Computed values

Within AM05, CaMnPH (No. 186) (with the lattice vectors of CaCdPH) is found to have a magnetization M of 1.19 μ_B/atom.